trigonal HfNbSe$_2$Te$_2$ (space group P3m1) | rVV10 | elastic constant C$_{33}$: 47.09 GPa | elastic constant C$_{44}$: 13.67 GPa | highest zone-center phonon frequency of the computed cell: 248.7 cm-1 | ν (Hill average): 0.237